First-principles data

| crystal | symmetry | system | theory | remark | substitution energy E_sub [eV] |
|---|---|---|---|---|---|
| SnSiGe2 | P3m1 | C substituting for Ge (site 1 of 6), 1 in 18 | PBE | doubtful | 2.64 |
| lautite (CuAsS) | - | Te_{S}, 1-in-8 replacement | SevenNet-l3i5 (machine-learned potential) | - | 0.48 |
| ordered Hf0.5Ti0.5S2 | P3m1 | In_{Ti}, 1-in-4 replacement | rev-vdW-DF2 | - | 3.63 |
| Mg2PdAg | Cmmm | Cd substituting for Ag, under +1.2% of biaxial strain in the (110) plane, 1 in 8 | PBE | - | 0.21 |
| hexagonal ReB2 | P63/mmc | Al substituting for B, 1 in 16 | PET-OMat-S (machine-learned potential) | - | 3.30 |
| ordered Ga2.5Al0.5N2As | P3m1 | O_{N} (site 2 of 4), 1-in-12 replacement | BLYP+D3 | doubtful: it includes the strain energy of another functional's geometry | -1.22 |
| BN | F-43m | Si substituting for N, 1 in 27 | PBEsol | - | 11.63 |
| Si5C3 | P-43m | B_{Si} (next to 4 Si), 1-in-20 replacement | LAK | doubtful: it includes the strain energy of another functional's geometry | -1.68 |
| ordered In0.5Ga0.5S0.5Se0.5 | R3m | Pb_{In}, 1-in-7 replacement | PET-OMat-S+D3(BJ) (machine-learned potential) | - | 0.99 |
| ordered Hf0.5Zr0.5O2 | Pban | In_{Hf}, 1-in-4 replacement | WC | doubtful: it includes the strain energy of another functional's geometry | 8.06 |
| HfTaNb2C4 | P4/mmm | Sn_{Ta}, 1-in-4 replacement | PET-OMAD-S (machine-learned potential) | - | 5.28 |
| NaBiSn2O6 | R3 | In_{Sn} (site 2 of 2), 1-in-6 replacement | PET-OMat-S (machine-learned potential) | - | 1.26 |
| orthorhombic platinum monogermanide | - | As_{Ge}, 1-in-16 replacement | SevenNet-l3i5 (machine-learned potential) | - | 0.34 |
| PaSO | F-43m | As_{S}, 1-in-8 replacement | optB88-vdW | doubtful: it includes the strain energy of another functional's geometry | 2.35 |
| ordered AlP0.5As0.5 | R3m | Ge_{As}, 1-in-7 replacement | MACE-MPA-0+D3(BJ) (machine-learned potential) | - | 1.60 |
| IrPtSi2 | Pmn2_1 | Bi_{Si} (site 1 of 2), 1-in-16 replacement | SevenNet-l3i5 (machine-learned potential) | - | 2.13 |
| WGeSi | I4mm | As_{Ge}, 1-in-9 replacement | rev-vdW-DF2 | doubtful: it includes the strain energy of another functional's geometry | 0.32 |
| ordered SnS1.5Se0.5 | P3m1 | P_{S} (site 3 of 3), 1-in-12 replacement | PBE+D3(BJ) | - | 2.02 |
| Zr3O | R-3c | N_{O}, 1-in-8 replacement | PBEsol | doubtful: it includes the strain energy of another functional's geometry | 1.61 |
| marcasite-type FeSe2 | Pnnm | Mn substituting for Fe, 1 in 8 | PBEsol | - | 0.18 |
| NiAs-type nickel(II) telluride | P6_3/mmc | Co_{Ni}, +0.5% biaxial strain in the (0001) plane, 1/16 doping | r2SCAN | - | 0.40 |
| TaWMoP3 | P3m1 | Ti_{Ta}, 1-in-4 replacement | PBE | - | -0.66 |
| tetragonal stannous oxide | - | In_{Sn}, 1-in-16 replacement | r2SCAN+D3(BJ) | - | 0.10 |
| MoSeTe | P-6m2 | Br substituting for Se, 1 in 8 | PBE+D3(BJ) | - | 0.97 |